Computed values

At the DFT-HSE06 level, BeSnP2 [I-42d] shows a magnetic moment per atom of 0.00 μB per atom. According to r2SCAN+rVV10, tetragonal ordered Mg0.25Hg0.25Cd0.5Se (001) [I-42m, tetragonal] has a γ_surf of 0.59 J/m². At the HSE06, of the electrons alone, at long wavelengths level, Hf2TiNb3O9N3 [P21] shows an optical refractive index of 2.560 and a linear birefringence of 0.122. At the r2SCAN+rVV10 level, Ag2ZnGeTe4 [Pc] shows a κ_lat along the a axis at 300 K from the phonon Boltzmann equation in r2SCAN of 1.00 W/mK, a κ_lat,b (300 K, BTE, r2SCAN) of 0.83 W/mK, a c-axis lattice thermal conductivity at 300 K from the Boltzmann transport equation with r2SCAN of 0.97 W/mK, a phonon MFP at 50% of cumulative κL at 300 K from the Boltzmann transport equation with r2SCAN of 46.0 nm, an isotopically pure average lattice thermal conductivity at 300 K (r2SCAN, BTE) of 0.94 W/mK and a 4-phonon to total scattering rate ratio for heat-carrying modes (phonon BTE, r2SCAN, 300 K) of 23.5 %. At the DFT-r2SCAN level, GeSiO4 [Cmmm] (temperature: 300) shows a largest eigenvalue of κ_lat (r2SCAN, phonon BTE, T = 300 K) of 68.61 W/mK, an isotopically pure average lattice thermal conductivity at 300 K (r2SCAN, BTE) of 55.00 W/mK, a 4-phonon to total scattering rate ratio for heat-carrying modes (phonon BTE, r2SCAN, 300 K) of 2.3 %, a phonon MFP at 50% of cumulative κL at 300 K from the Boltzmann transport equation with r2SCAN of 63.7 nm, a κ_lat along the a axis at 300 K from the phonon Boltzmann equation in r2SCAN of 48.28 W/mK and a κ_lat,b (300 K, BTE, r2SCAN) of 40.89 W/mK. At the DFT-r2SCAN level, rhombohedral CaRhAl4As2 [R-3m, rhombohedral] shows a B0 of 80 GPa. At the strained cells' levels (r2SCAN, without spin-orbit coupling) level, CuInSiTe4 [I-4] (temperature: 900, bands: hse06, carriers: electrons, doping: 19) shows an electron DP constant of 0.9 eV. According to DFT-r2SCAN, monoclinic ScV2MoC3H (20-1) [C2/m, monoclinic] has a γ_surf of 1.72 J/m². At the DFT-r2SCAN level, monoclinic BiAsO [P21/m, monoclinic] shows a B0 of 53 GPa. According to DFT-r2SCAN, orthorhombic CaTiO3 [Pbcm, orthorhombic] has a magnetic moment per atom of 0.00 μB per atom. According to DFT-r2SCAN, Mn2FeAg3 [P4/nmm] has a formation energy per atom of 0.06 eV/atom. According to rev-vdW-DF2, SbTe4 [P21/m] has a calculated VBM–CBM gap of 0.00 eV.